compound & symmetry & functional & remark & result \\
\hline
SiTe & Cmc21 & r2SCAN+rVV10 & - & lattice contribution to the thermal conductivity along a at 300 K (Boltzmann transport, r2SCAN functional) 13.24 W/m·K; κ_ph(300 K) parallel to b from the Peierls–Boltzmann equation at the r²SCAN level 1.58 W/m·K; κ_L along c at 300 K (r2SCAN-BTE) 13.92 W/m·K; phonon mean-free-path at a normalised accumulated thermal conductivity of 0.5 at 300 K (Peierls–Boltzmann equation, r²SCAN) 27.8 nm; average lattice thermal conductivity κ_L at 300 K without isotope scattering (Boltzmann transport equation, r2SCAN) 10.09 W/m·K; 4-phonon to total scattering rate ratio for heat-carrying modes (phonon BTE, r2SCAN, 300 K) 10.0 % \\
ZnAl4As4Se & R3m & r²SCAN & - & lattice contribution to the thermal conductivity along a at 300 K (Boltzmann transport, r2SCAN functional) 27.74 W/m·K; κ_ph(300 K) parallel to b from the Peierls–Boltzmann equation at the r²SCAN level 27.74 W/m·K; κ_L along c at 300 K (r2SCAN-BTE) 14.81 W/m·K; phonon mean-free-path at a normalised accumulated thermal conductivity of 0.5 at 300 K (Peierls–Boltzmann equation, r²SCAN) 113.6 nm; average lattice thermal conductivity κ_L at 300 K without isotope scattering (Boltzmann transport equation, r2SCAN) 23.88 W/m·K; 4-phonon to total scattering rate ratio for heat-carrying modes (phonon BTE, r2SCAN, 300 K) 12.1 % \\
Cs3Ta(O2)4 & I-42m & r²SCAN & - & lattice contribution to the thermal conductivity along a at 300 K (Boltzmann transport, r2SCAN functional) 0.71 W/m·K; κ_ph(300 K) parallel to b from the Peierls–Boltzmann equation at the r²SCAN level 0.71 W/m·K; κ_L along c at 300 K (r2SCAN-BTE) 0.74 W/m·K; phonon mean-free-path at a normalised accumulated thermal conductivity of 0.5 at 300 K (Peierls–Boltzmann equation, r²SCAN) 5.6 nm; average lattice thermal conductivity κ_L at 300 K without isotope scattering (Boltzmann transport equation, r2SCAN) 0.72 W/m·K; 4-phonon to total scattering rate ratio for heat-carrying modes (phonon BTE, r2SCAN, 300 K) 22.0 % \\
CaBi4O9 & P2/c & r2SCAN+rVV10 & - & lattice contribution to the thermal conductivity along a at 300 K (Boltzmann transport, r2SCAN functional) 1.57 W/m·K; κ_ph(300 K) parallel to b from the Peierls–Boltzmann equation at the r²SCAN level 1.47 W/m·K; κ_L along c at 300 K (r2SCAN-BTE) 1.87 W/m·K; phonon mean-free-path at a normalised accumulated thermal conductivity of 0.5 at 300 K (Peierls–Boltzmann equation, r²SCAN) 17.6 nm; average lattice thermal conductivity κ_L at 300 K without isotope scattering (Boltzmann transport equation, r2SCAN) 1.66 W/m·K; 4-phonon to total scattering rate ratio for heat-carrying modes (phonon BTE, r2SCAN, 300 K) 8.2 % \\
YAlTeO6 & P-31c & r²SCAN & - & lattice contribution to the thermal conductivity along a at 300 K (Boltzmann transport, r2SCAN functional) 12.63 W/m·K; κ_ph(300 K) parallel to b from the Peierls–Boltzmann equation at the r²SCAN level 12.63 W/m·K; κ_L along c at 300 K (r2SCAN-BTE) 9.92 W/m·K; phonon mean-free-path at a normalised accumulated thermal conductivity of 0.5 at 300 K (Peierls–Boltzmann equation, r²SCAN) 46.0 nm; average lattice thermal conductivity κ_L at 300 K without isotope scattering (Boltzmann transport equation, r2SCAN) 11.83 W/m·K; 4-phonon to total scattering rate ratio for heat-carrying modes (phonon BTE, r2SCAN, 300 K) 2.2 % \\
AgCuHgSnTe4 & I-4 & r²SCAN & without scattering by electrons & lattice contribution to the thermal conductivity along a at 300 K (Boltzmann transport, r2SCAN functional) 1.52 W/m·K; κ_ph(300 K) parallel to b from the Peierls–Boltzmann equation at the r²SCAN level 1.52 W/m·K; κ_L along c at 300 K (r2SCAN-BTE) 1.39 W/m·K; average lattice thermal conductivity κ_L at 300 K without isotope scattering (Boltzmann transport equation, r2SCAN) 1.48 W/m·K; largest eigenvalue of κ_lat (r2SCAN, phonon BTE, T = 300 K) 1.52 W/m·K \\
arsenopyrite-type FeAsSe & - & r2SCAN+rVV10 & - & lattice contribution to the thermal conductivity along a at 300 K (Boltzmann transport, r2SCAN functional) 27.14 W/m·K; κ_ph(300 K) parallel to b from the Peierls–Boltzmann equation at the r²SCAN level 27.08 W/m·K; κ_L along c at 300 K (r2SCAN-BTE) 27.87 W/m·K; phonon mean-free-path at a normalised accumulated thermal conductivity of 0.5 at 300 K (Peierls–Boltzmann equation, r²SCAN) 73.9 nm; average lattice thermal conductivity κ_L at 300 K without isotope scattering (Boltzmann transport equation, r2SCAN) 28.83 W/m·K; 4-phonon to total scattering rate ratio for heat-carrying modes (phonon BTE, r2SCAN, 300 K) 3.1 % \\
RaY2F8 & C2/m & r²SCAN & - & lattice contribution to the thermal conductivity along a at 300 K (Boltzmann transport, r2SCAN functional) 2.94 W/m·K; κ_ph(300 K) parallel to b from the Peierls–Boltzmann equation at the r²SCAN level 2.45 W/m·K; κ_L along c at 300 K (r2SCAN-BTE) 3.36 W/m·K; phonon mean-free-path at a normalised accumulated thermal conductivity of 0.5 at 300 K (Peierls–Boltzmann equation, r²SCAN) 12.2 nm; average lattice thermal conductivity κ_L at 300 K without isotope scattering (Boltzmann transport equation, r2SCAN) 2.89 W/m·K; 4-phonon to total scattering rate ratio for heat-carrying modes (phonon BTE, r2SCAN, 300 K) 7.0 % \\
LaLu3S6 & P21/m & r²SCAN & - & lattice contribution to the thermal conductivity along a at 300 K (Boltzmann transport, r2SCAN functional) 2.45 W/m·K; κ_ph(300 K) parallel to b from the Peierls–Boltzmann equation at the r²SCAN level 4.34 W/m·K; κ_L along c at 300 K (r2SCAN-BTE) 3.33 W/m·K; phonon mean-free-path at a normalised accumulated thermal conductivity of 0.5 at 300 K (Peierls–Boltzmann equation, r²SCAN) 38.3 nm; average lattice thermal conductivity κ_L at 300 K without isotope scattering (Boltzmann transport equation, r2SCAN) 3.41 W/m·K; 4-phonon to total scattering rate ratio for heat-carrying modes (phonon BTE, r2SCAN, 300 K) 4.5 % \\
RbAs & P212121 & r²SCAN & - & lattice contribution to the thermal conductivity along a at 300 K (Boltzmann transport, r2SCAN functional) 0.76 W/m·K; κ_ph(300 K) parallel to b from the Peierls–Boltzmann equation at the r²SCAN level 0.39 W/m·K; κ_L along c at 300 K (r2SCAN-BTE) 0.41 W/m·K; phonon mean-free-path at a normalised accumulated thermal conductivity of 0.5 at 300 K (Peierls–Boltzmann equation, r²SCAN) 7.0 nm; average lattice thermal conductivity κ_L at 300 K without isotope scattering (Boltzmann transport equation, r2SCAN) 0.52 W/m·K; 4-phonon to total scattering rate ratio for heat-carrying modes (phonon BTE, r2SCAN, 300 K) 10.2 % \\
olivine-type Mn2SiS4 & - & r²SCAN & without scattering by spins & lattice contribution to the thermal conductivity along a at 300 K (Boltzmann transport, r2SCAN functional) 1.68 W/m·K; κ_ph(300 K) parallel to b from the Peierls–Boltzmann equation at the r²SCAN level 2.41 W/m·K; κ_L along c at 300 K (r2SCAN-BTE) 3.36 W/m·K; average lattice thermal conductivity κ_L at 300 K without isotope scattering (Boltzmann transport equation, r2SCAN) 2.52 W/m·K; largest eigenvalue of κ_lat (r2SCAN, phonon BTE, T = 300 K) 3.36 W/m·K \\
InGaAlSb3 & Imm2 & r2SCAN+rVV10 & - & lattice contribution to the thermal conductivity along a at 300 K (Boltzmann transport, r2SCAN functional) 16.78 W/m·K; κ_ph(300 K) parallel to b from the Peierls–Boltzmann equation at the r²SCAN level 17.10 W/m·K; κ_L along c at 300 K (r2SCAN-BTE) 10.39 W/m·K; phonon mean-free-path at a normalised accumulated thermal conductivity of 0.5 at 300 K (Peierls–Boltzmann equation, r²SCAN) 243.9 nm; average lattice thermal conductivity κ_L at 300 K without isotope scattering (Boltzmann transport equation, r2SCAN) 14.90 W/m·K; 4-phonon to total scattering rate ratio for heat-carrying modes (phonon BTE, r2SCAN, 300 K) 18.2 % \\